Simulation summary

| compound | symmetry | system | functional | ionization potential [eV] |
|---|---|---|---|---|
| monoclinic K4Mo2O6S2·3H2O | #15 | (110) slab, terminated by H over O, from the bulk band edges | r²SCAN | 6.06 |
| Sr2ZnO3 | Pnma | (101) surface, ending in Zn over O, from the bulk band edges | HSE | 5.70 |
| monoclinic Ag2CO3 | - | (11-1) slab, terminated by AgO over C, from the bulk band edges | r²SCAN | 5.26 |
| orthorhombic Co2(SeO3)F2 | #62 | (010) slab, terminated by F over Co, from the bulk band edges | r2SCAN+U | 6.79 |
| orthorhombic CuAlTeS | #24 | (101) slab, terminated by Te over Al, from the bulk band edges | HSE | 5.56 |
| MnP2O6 | C2/c | (100) surface, ending in O over O and O, from the bulk band edges | HSE | 8.29 |
| rhombohedral Ba3Y4O9 | #155 | (10-11) slab, terminated by O over O and Ba, from the bulk band edges | r²SCAN | 4.75 |
| monoclinic ZnAl2Se2S2 | #5 | (001) slab, terminated by a half layer of AlSe2 over ZnAlS2, from the bulk band edges | r²SCAN | 6.95 |
| Sr14Al8Ge3 | R-3 | (01-12) surface, ending in 2 Sr over Al, from the bulk band edges | HSE | 2.90 |
| cubic InAl3Sb4 | #215 | (210) slab, terminated by Sb over 2 Al, from the bulk band edges | HSE | 4.91 |
| β-BiNbO4 | - | (010) slab, terminated by 2 O over Bi, from the bulk band edges | HSE | 6.36 |
| LiIO3 | Pna21 | (110) surface, ending in LiO over Li, from the bulk band edges | HSE | 7.81 |
| Na2Ta4O11 | R-3c | (10-14) surface, ending in 2 O over Ta2O, from the bulk band edges | r²SCAN | 7.83 |
| MgHgSi2As4 | I-4 | (001) surface, ending in half a plane of As over HgSi, from the bulk band edges | HSE | 5.56 |
| rhombohedral AgRuO3 | #148 | (01-12) slab, terminated by O over Ru, from the bulk band edges | r²SCAN | 6.09 |
| AuSb2F12 | P-1 | (001) surface, ending in F over F and SbF, from the bulk band edges | HSE | 10.67 |